Crystal; Space group; System; Functional; Electron band mass [m₀]
Ca2TeF2; P-3m1; -0.5% biaxial strain in the (11-20) plane; r2SCAN+SOC; 0.55